When tetragonal InZrTe in P4/nmm is calculated with r2SCAN meta-GGA, the electrons per atom (filled shells, In 5s) is 1.1, the band centre from the Fermi level (filled shells, In 5s) is -5.56 eV, the electrons per atom (filled shells, In 5p) is 2.2, the band centre from the Fermi level (filled shells, In 5p) is -2.64 eV, the electrons per atom (filled shells, Zr 4d) is 3.1 and the band centre from the Fermi level (filled shells, Zr 4d) is -2.04 eV.